DFT results

Q: What does DFT (r2SCAN) give for a Ga atom (with a share of the trapped electrons; neighbours O at 1.86, 1.88 and 1.92 Å; nearest metal Ga at 2.59 Å; 1.59 Å from the defect) at an O vacancy (charge 0; the missing O was bonded to 3 Ga; nearest metals Ga at 1.4 Å, Ga at 1.6 Å, Ga at 2.8 Å, Ga at 3.2 Å and Ga at 3.4 Å) in amorphous In-Ga oxide (In:Ga = 1:5) (remark: a learned potential made the glass)?
A: The gain of s electrons in the atom's sphere (relative to the same atom without the defect) is 0.07.

Q: What does r²SCAN on r²SCAN+rVV10 geometries give for intact adsorbed SiH2(NEt2)2 on hydroxylated α-Al2O3(0001), with 15.3 bridging OH per nm² (coverage 0.73 per nm²)?
A: The shift of the vacuum level by the adsorbate (relative to the adsorbate-free surface) is 0.32 eV.